DFT results

We ran LAK ΔSCF on r2SCAN geometries on a Ga atom (with a share of the trapped electrons; neighbours O at 1.79, 1.91 and 2.03 Å; nearest metal Ga at 2.43 Å; 1.8 Å from the defect) at an O vacancy (charge 0; the missing O was bonded to 1 In and 2 Ga; nearest metals Ga at 1.3 Å, Ga at 1.8 Å, In at 2.4 Å, Ga at 3.3 Å and Ga at 3.6 Å) in amorphous In-Ga oxide (In:Ga = 1:5) (remark: not checked against measurements; a learned potential made the glass) and found that its Ga 2p XPS binding energy shift vs. the mean over Ga atoms in the defect-free film is -1.09 eV.